{"formula": "a-SiO₂ with 4.1 surface OH sites per nm²", "case": "band of the bend of OH bonded to Si (mixed with the motion of the slab's own bonds; Si-O stretch of OH bonded to Si; one mode per cell) at the reacting site after the step O-H* + SiH2I2 → O-SiH2I* + HI, slab model with a cell area of 1.5 nm²", "xc": "r2SCAN+rVV10", "remark": "such values missed their lab check in r2SCAN+rVV10; one small patch, and a learned potential made the glass; the product may have lower forms", "harmonic frequency ω [1/cm]": 956}
{"formula": "clean 2×1-reconstructed Si(001) surface", "case": "band of the wag of SiH2 bonded to C and Ge (mixed with the rock of CH3 bonded to Si; one mode per cell) at the reacting site after the step SiH3CH3(g) → SiH2CH3* + H* (at the two atoms of one dimer (bare Si and bare Ge)), slab model with a cell area of 2.4 nm²", "xc": "rev-vdW-DF2", "remark": "the product may have lower forms", "harmonic frequency ω [1/cm]": 647}